When wurtzite Al0.75Sc0.25N with 8.33% Zn and 8.33% Hf on the cation sublattice (single-domain, fully relaxed Al28Sc12Hf4Zn4N48 supercell, one special quasi-random structure) is calculated with DFT (PBEsol) (remark: not checked against measurements), the 33 component of the piezoelectric stress tensor e is 2.77 C/m2, the 31 component of the piezoelectric stress tensor e is -0.74 C/m2, the 15 component of the piezoelectric stress tensor e is -0.27 C/m2 and the e31,f is -2.74 C/m2.
We ran DFT (LDA) on wurtzite AlN with substitutional Zn (4.17% of cations) and substitutional O (4.17% of anions) (single-domain, fully relaxed Al46Zn2N46O2 supercell, one special quasi-random structure) (remark: not checked against measurements) and found that its 33 component of the piezoelectric stress tensor e is 1.62 C/m2, its 31 component of the piezoelectric stress tensor e is -0.63 C/m2, its 15 component of the piezoelectric stress tensor e is -0.36 C/m2 and its e31,f is -1.13 C/m2.
We ran r²SCAN+rVV10 on polar orthorhombic (space group No. 29) HfO2 co-substituted with Y (6.25% of cation sites) and Ti (3.12% of cation sites) plus compensating O-site vacancies (1.56% of O sites) (zero stress, single Hf29Y2TiO63 SQS, single domain, axis 1 ∥ long axis, axis 3 ∥ P (fluorite reference)) (remark: not checked against measurements) and found that its 33 component of the piezoelectric stress tensor e is -1.20 C/m2, its 31 component of the piezoelectric stress tensor e is -1.45 C/m2, its 32 component of the piezoelectric stress tensor e is -1.31 C/m2, its 15 component of the piezoelectric stress tensor e is -0.16 C/m2 and its 24 component of the piezoelectric stress tensor e is 0.67 C/m2.
When polar orthorhombic (Pca21) Hf0.5Zr0.5O2 with Sc on 6.25% of the cation sites and compensating vacancies on 1.56% of the O sites ((001)-oriented film, ε = -3% (biaxial), one Hf15Zr15Sc2O63 special quasirandom structure, monodomain, x1 along the long cell axis, x3 along P referenced to fluorite) is calculated with DFT (PBEsol) (remark: not checked against measurements; functionals disagree widely), the 33 component of the piezoelectric stress tensor e is -0.28 C/m2.
When wurtzite Al0.67Sc0.33N with Mg on 4.17% of the cation sites and Si on 4.17% of the cation sites (stress-free, one quasi-random Al28Sc16Si2Mg2N48 cell, single domain) is calculated with DFT (r2SCAN) (remark: not checked against measurements), the 33 component of the piezoelectric stress tensor e is 2.36 C/m2, the 31 component of the piezoelectric stress tensor e is -0.68 C/m2, the 15 component of the piezoelectric stress tensor e is -0.24 C/m2 and the e31,f is -2.14 C/m2.
When wz-Ga0.75Sc0.25N with a cation-site Gd concentration of 12.5% (single-domain, fully relaxed Ga30Sc12Gd6N48 supercell, one special quasi-random structure) is calculated with DFT (LDA) (remark: not checked against measurements), the 33 component of the piezoelectric stress tensor e is 2.27 C/m2, the 31 component of the piezoelectric stress tensor e is -0.66 C/m2, the 15 component of the piezoelectric stress tensor e is -0.28 C/m2 and the e31,f is -2.07 C/m2.
We ran hybrid DFT (HSE06) on cation-codoped polar orthorhombic ZrO2 containing Mg (3.12% of cation sites) and Mo (3.12% of cation sites) (zero stress, single Zr30MgMoO64 SQS, single domain, axis 1 ∥ long axis, axis 3 ∥ P (fluorite reference)) (remark: not checked against measurements) and found that its 33 component of the piezoelectric stress tensor e is -1.78 C/m2, its 31 component of the piezoelectric stress tensor e is -2.91 C/m2, its 32 component of the piezoelectric stress tensor e is -2.09 C/m2, its 15 component of the piezoelectric stress tensor e is -0.49 C/m2 and its 24 component of the piezoelectric stress tensor e is 0.52 C/m2.
When wurtzite Al0.75Sc0.25N with 8.33% Zn and 8.33% Zr on the cation sublattice (single-domain, fully relaxed Al28Sc12Zr4Zn4N48 supercell, one special quasi-random structure) is calculated with hybrid DFT (HSE06) (remark: not checked against measurements), the 33 component of the piezoelectric stress tensor e is 2.62 C/m2, the 31 component of the piezoelectric stress tensor e is -0.69 C/m2, the 15 component of the piezoelectric stress tensor e is -0.27 C/m2 and the e31,f is -2.39 C/m2.